Ru–CH3NC(CH3)NCH2 bond cleavage in adsorbed Ru(CH3NC(CH3)NCH2) on Ru(10-11), with both fragments staying adsorbed
functional: rev-vdW-DF2
remark: an earlier saddle may be higher
length of the breaking Ru-C bond in the transition state: 2.74 Å
abs(ν_imag) at the TS, rigid slab: 110 cm^-1
net Bader charge of the adsorbate at the transition state: -0.76 e
zero-point energy correction to the forward activation energy: -0.04 eV

Mo3Si in Pm-3n, off-center B on Mo's site
functional: DFT (r2SCAN)
remark: another form has nearly the same energy
relaxation volume in a 216-site supercell: -4.8 Å3
nearest defect atom–Si distance: 2.27 Å
B defect-atom offset from the site center, Δr: 0.87 Å
Bader charge of the B defect atom: -0.81 e

attack of aqueous F⁻, accompanied by NH4⁺, that breaks the Si–Si bond of the Si cluster model SiH(SiH3)2-SiH3, 3 further explicit waters, etchant at 1 mol/L, its parts already together, an alternative to the lowest path found, associative path
functional: r2SCAN-D4/SMD//B3LYP-D4
remark: this method missed its lab check; rough, as a constrained structure stands in for a saddle
free energy of activation ΔG_act (25 °C, max. rise from reactants or any prior minimum): 130.4 kJ mol⁻¹

(Ca, Zr)-codoped w-GaN with Ca on 8.33% and Zr on 8.33% of cation sites, stress-free, one quasi-random Ga40Ca4Zr4N48 cell, single domain
functional: DFT (r2SCAN)
remark: not checked against measurements
C11: 294 GPa
C12: 129 GPa
C13: 106 GPa
C33: 294 GPa
C44: 79 GPa

amorphous 5:1:6 indium-gallium-zinc oxide, Zn atom (bonded to 4 O; 3.50 Å from the defect) at an O vacancy (charge 0; the missing O was bonded to 1 In, 1 Ga and 2 Zn; nearest metals Ga at 1.7 Å, In at 1.8 Å, Zn at 1.9 Å, Zn at 2.8 Å and Zn at 2.9 Å)
functional: DFT (r2SCAN)
remark: such values missed their lab check; a learned potential made the glass
nuclear quadrupole coupling constant C_Q of ⁶⁷Zn: 9.4 MHz
asymmetry parameter η of the electric field gradient tensor: 0.21

bare W(110), NH3 adsorbed on a full inhibitor layer of acetylacetone (enol) (bound by Hacac → C5H7O2* + ½ H2; 2.7 per nm²), 1.48 nm² cell, gas at 10 Pa
functional: transition-state theory on optB88-vdW//r2SCAN+rVV10
remark: r2SCAN+rVV10 missed its lab check on layers' densities and losses
log10 θ_mol,eq (fractional, non-reactive) at 250 °C: -9.9

elementary step Si2H6* → SiH3SiH2* + H* on the Si-terminated (011) surface of MnP-type RhSi (axes b < a < c)
functional: rev-vdW-DF2
remark: this method missed its lab check; no saddle, as the path falls straight to the products
proposed-path barrier height above the adsorbed initial state: 0.04 eV
E_max(proposed path) − E(gas-phase reactant): -0.82 eV

hexafluorobutadiene adsorbed on bare Ge(100), with buckled dimers (p(2×2)), coverage 0.78 per nm², intact
functional: ωB97M-V//r2SCAN+rVV10
remark: the same calculation in r2SCAN+rVV10 missed its lab check
adsorption energy, negative when adsorption is favourable: -2.28 eV

electron-induced dipolar dissociation of gaseous ClF2 into F⁻ and ClF⁺
functional: CCSD(T)//ωB97X-D3(BJ)
remark: not checked against measurements
E_th (thermochemical, 0 K): 9.83 eV

CoSi2 (cobalt disilicide) in #225, In substitutional on Si (InSi)
functional: RPBE + defect scattering theory
remark: not checked against measurements
residual resistivity increase per at.% of defects, dilute limit: 3.25 μΩ cm per at.%

beta-gallium sesquioxide, N substitutional on O (NO), on the O site with 3 Ga neighbours at a mean 1.91 Å, net spin 1 μB at charge +4 and 0 μB at charge +3
functional: DD-r2SCAN
remark: it has rearranged away from the named sites; the same atoms are lower as another defect; one charge is never the lowest (negative U); the spin is unsure
ε(3+/4+) − E_v: 1.86 eV
E_c − ε(3+/4+): 3.68 eV

hydroxylated (101) face of α-cristobalite SiO2 with 4.9 OH nm⁻² present as single silanols, band of the bend of OH bonded to Si (mixed with the Si-O stretch of OH bonded to Si; the lower in wavenumber of 2 such; one mode per cell) at the reacting site before the step O-H* + HfCl4 → O-HfCl3* + HCl, 1.6 nm² cell
functional: r2SCAN+rVV10
remark: such values missed their lab check in r2SCAN+rVV10
harmonic vibrational wavenumber ν̃: 903 cm^-1
harmonic wavenumber with deuterium substituted for hydrogen: 660 cm^-1

Ge-substituted rutile TiO2 (1 Ge_Ti per 8-f.u. cell), (110) film clamped to the lattice of IrO2, space group Cm, the ideal rutile cell's axes a ≤ b
functional: PBEsol on r2SCAN+rVV10 geometries
remark: not checked against measurements; for one orientation of the dopants
average Born effective charge of Ti along the a axis: 6.20 e
mean Born effective charge Z*_bb of Ti: 6.20 e
mean Z*_cc(Ti): 6.51 e
average Born effective charge of Ge along the a axis: 5.01 e
mean Born effective charge Z*_bb of Ge: 5.01 e
mean Z*_cc(Ge): 5.37 e

gas-phase dissociation BH3(thf) → BH2(thf) + H, thf: tetrahydrofuran
functional: B2GP-PLYP-D3(BJ)//ωB97X-D3(BJ)
remark: not checked against measurements
bond dissociation energy D_0: 4.24 eV

SiH2F(ads) → SiH2(ads) + F(ads) on Si-terminated NiSi2(111)
functional: rev-vdW-DF2
length of the breaking F-Si bond in the transition state: 1.79 Å
abs(ν_imag) at the TS, rigid slab: 144 cm^-1
net Bader charge of the adsorbate at the transition state: -0.14 e
zero-point energy correction to the forward activation energy: -0.02 eV

SrHfO3 perovskite (2 Ga_Hf + 1 O vacancy per 8 f.u.), lowest arrangement found, stress-free, space group Amm2, pseudocubic axes a ≤ b ≤ c
functional: DFT (PBEsol)
remark: the same calculation in r2SCAN+rVV10 missed its lab check; the cell is polar, so this may be a frozen ferroelectric's response; its symmetry isn't settled
a-axis soft-mode frequency: 71 cm^-1
soft-mode wavenumber along b: 71 cm^-1
soft-mode frequency (E ∥ c): 91 cm^-1
relative contribution of the soft mode to the lattice dielectric constant along a: 0.13
ratio of the soft-mode dielectric strength to the ionic permittivity along b: 0.13
soft-mode share of the c-axis lattice permittivity: 0.11

an isolated pair of neutral Co and Au atoms, lowest electronic state found, head-on collision, by centre-of-mass energy
functional: scalar-relativistic LDA
remark: not checked against measurements
distance of closest approach at 1000 eV: 0.653 Å
distance of closest approach at 3000 eV: 0.4778 Å

clean Co(0001), surface Co atom (bonded to 9 Co, and to O of the adsorbate; 0.1 Å above the adsorbate-free surface's top heavy atom; one of 3 alike) beside adsorbed atomic O, coverage 1.19 per nm²
functional: r2SCAN+rVV10
length of the shortest cobalt–cobalt bond: 2.43 Å
largest bonded Co–Co distance: 2.56 Å
surface–adsorbate Co–O bond length: 1.85 Å

gaseous Fe(CO)3(SMe2), name: tricarbonyl(dimethyl sulfide)iron
functional: PBE0-D3(BJ)//ωB97X-D3(BJ)
remark: not checked against measurements; a ground state's spin is unsure
ionization energy without geometry relaxation: 7.03 eV
AIE: 6.53 eV
EA (vertical): 0.69 eV
AEA: 1.24 eV

non-crystalline Ta2O5 with 4.7 OH nm⁻², on which O-H* + MoO2Cl2 → O-MoO2Cl* + HCl has taken place, H2 adsorbed, 1.27 nm² cell
functional: ωB97M-V//r2SCAN+rVV10
remark: not checked against measurements; one patch of a glass that a learned potential made; the precursor's own reaction is doubtful; the reference surface relaxed to a lower form; the slab has a lower form
molecular ΔE_ads (negative for binding): -0.09 eV

HfZrO4 (hafnium zirconate) in #7, complex formed by an O vacancy and a Mg substitutional on Hf (VO–MgHf), polar orthorhombic phase, Hf and Zr in alternate (001) planes, charge 0, on the O site with 2 Hf at 2.04 to 2.13 Å and 1 Zr at 2.17 Å, atom: Mg with 6 O at 2.04 to 2.42 Å, part of the defect
functional: HSE06 ΔSCF on r2SCAN geometries
remark: such values missed their lab check, which had only other elements; the frozen core may make Mg's shifts 10 to 20% too large
Mg 2p core-level shift with respect to Mg_Hf in the -2 charge state: 0.46 eV

tetragonal hafnium(II) hydride
functional: RPBE + Boltzmann transport with electron-phonon scattering
remark: the same calculation in r2SCAN missed its lab check on Hall coefficients for a constant mean free path
295 K ordinary Hall coeff. (low field, B along a, − for electrons, + for holes): -5.93 ×10⁻¹⁰ m³/C
295 K low-field ordinary Hall coefficient (B along c, electrons negative, holes positive): -12.0 ×10⁻¹⁰ m³/C
low-field ordinary Hall constant at 295 K, averaged over field directions (positive if hole-like): -7.97 ×10⁻¹⁰ m³/C
lattice-scattering-limited Hall mobility at 295 K based on averages over directions: 57 cm2/V·s

amorphous 2:1:1 indium-gallium-zinc oxide, Ga atom (with a share of the trapped electrons; neighbours O at 1.91, 1.94 and 2.02 Å; nearest metal Zn at 2.48 Å; 1.62 Å from the defect) at an O vacancy (charge 0; the missing O was bonded to 1 Ga and 2 Zn; nearest metals Ga at 1.6 Å, Zn at 1.6 Å, Zn at 2.8 Å, Zn at 3.0 Å and Zn at 3.3 Å)
functional: LAK on r2SCAN geometries
remark: such values missed their lab check; a learned potential made the glass
C_Q(⁷¹Ga): -26.3 MHz
asymmetry parameter η of the electric field gradient tensor: 0.82

free-standing (111) slab of polar orthorhombic (Pca21) HfO2 with 5 cation layers, polar axis c, with 6 H2O taken up on each face per 45 Å² cell
functional: r2SCAN+rVV10
remark: not checked against measurements
average M–O_3c bond length on the negative polar face: 2.10 Å
mean QTAIM charge of O coordinated by 3 cations at the negative-polarization surface: -1.31 e
average M–O_4c bond length on the negative polar face: 2.17 Å
mean QTAIM charge of O coordinated by 4 cations at the negative-polarization surface: -1.34 e
average cation–OH bond length for 1-fold coordinated OH on the negative polar surface: 2.08 Å
average net Bader charge of 1-fold cation-coordinated OH at the negative polar surface: -0.66 e